Simulation summary

RbLaHf2O6 (No. 123) | PBE0 | theoretical band gap 5.6 eV
PtPd2 (No. 65) | DFT-PBE (remark: doubtful) | density of electronic states g(E) within roughly 0.4 eV on either side of the Fermi level 1.598 states/eV per atom
Li3Te4SbO12 (No. 1) | DFT-PBE (remark: doubtful) | formation energy per atom -1.3 eV atom⁻¹
ordered PbHf0.5Ti0.5O3 (No. 225), +2% biaxial strain in the (001) plane | MACE-MPA-0 (machine-learned potential) | strain energy Es 10.15 meV atom⁻¹ | average in-plane stress (tensile positive) 5.861 GPa